Computed values

r2SCAN predicts that Ca3ScIn12 (#123) has a distance between nearest indium atoms of 3.18 Å, a NN Sc–In separation of 3.18 Å and a NN Ca–In separation of 3.28 Å.
r2SCAN gives PdCu3N (#221) a NN Cu–N separation of 1.92 Å and a NN Pd–Cu separation of 2.72 Å.
r2SCAN gives MgAg14In (#38) a distance between nearest silver atoms of 2.89 Å, a NN Ag–In separation of 2.89 Å and a NN Mg–Ag separation of 2.90 Å.
r2SCAN predicts that CaPd2As2 (#123) has a distance between nearest arsenic atoms of 2.53 Å, a NN Pd–As separation of 2.55 Å and a NN Ca–As separation of 3.23 Å.
r2SCAN gives body-centered cubic Al a distance between nearest aluminum atoms of 2.76 Å.
r2SCAN predicts that ordered Cs0.75Na0.25O2 (#121) has a distance between nearest oxygen atoms of 1.33 Å, a NN Na–O separation of 2.30 Å and a NN Cs–O separation of 3.04 Å.
r2SCAN gives Ca2Co2Ni15 (#166) a distance between nearest cobalt atoms of 2.22 Å, a distance between nearest nickel atoms of 2.35 Å and a NN Ca–Ni separation of 2.93 Å.
r²SCAN+rVV10 gives C9H11NO4S (P21) a NN H–N separation of 1.02 Å, a NN C–H separation of 1.08 Å, a NN C–O separation of 1.21 Å, a distance between nearest carbon atoms of 1.39 Å and a NN O–S separation of 1.44 Å.
r²SCAN+rVV10 predicts that Sn3Se2Cl2 (C2/m) has a NN Sn–Se separation of 2.77 Å and a NN Sn–Cl separation of 2.82 Å.
r2SCAN gives InSn2S3 (#71) a NN In–S separation of 2.86 Å and a NN Sn–S separation of 2.87 Å.
r2SCAN predicts that La2RhPd3P4 (#115) has a NN Pd–P separation of 2.42 Å, a NN Rh–P separation of 2.48 Å and a NN La–P separation of 3.19 Å.
r2SCAN gives YMnSi (P4/nmm) a NN Mn–Si separation of 2.55 Å and a NN Y–Si separation of 2.98 Å.
r2SCAN predicts that Pm3DyO6 (R-3) has a NN Dy–O separation of 2.25 Å and a NN Pm–O separation of 2.31 Å.
r2SCAN predicts that Na3Gd(CO3)3 (#40) has a NN C–O separation of 1.28 Å, a NN Na–O separation of 2.27 Å and a NN Gd–O separation of 2.39 Å.
r²SCAN+rVV10 predicts that CsNa2SbS4 (#121) has a NN Sb–S separation of 2.34 Å, a NN Na–S separation of 2.80 Å and a NN Cs–S separation of 3.49 Å.
r2SCAN gives Fr2RbBiF6 (#14) a NN Bi–F separation of 2.27 Å, a NN Rb–F separation of 2.72 Å and a NN Fr–F separation of 3.10 Å.
r²SCAN+rVV10 predicts that GaGeAt (#63) has a NN Ga–Ge separation of 2.44 Å and a NN Ga–At separation of 2.81 Å.
r²SCAN+rVV10 predicts that Ba2PdPH (#11) has a NN Pd–H separation of 1.75 Å, a NN Pd–P separation of 2.58 Å and a NN Ba–H separation of 2.69 Å.
r²SCAN+rVV10 predicts that CsK2Bi (#225) has a NN Cs–K separation of 3.76 Å and a NN K–Bi separation of 3.76 Å.
r2SCAN predicts that Na2Sn(C2O4)2 (#15) has a NN C–O separation of 1.24 Å, a NN Sn–O separation of 2.24 Å and a NN Na–O separation of 2.35 Å.
r²SCAN+U gives K2Co2PdO6 (#12) a NN Co–O separation of 1.94 Å, a NN Pd–O separation of 2.01 Å and a NN K–O separation of 2.62 Å.
r²SCAN+U predicts that BaEr2CuO5 (#62) has a NN Cu–O separation of 1.97 Å, a NN Er–O separation of 2.24 Å and a NN Ba–O separation of 2.61 Å.
r²SCAN+rVV10 gives Y6ZnTe5 (#12) a NN Y–Zn separation of 2.82 Å and a NN Y–Te separation of 3.07 Å.
r2SCAN predicts that Y3Fe2Sn4 (#2) has a distance between nearest iron atoms of 2.48 Å, a NN Fe–Sn separation of 2.58 Å, a NN Y–Fe separation of 2.94 Å and a NN Y–Sn separation of 3.15 Å.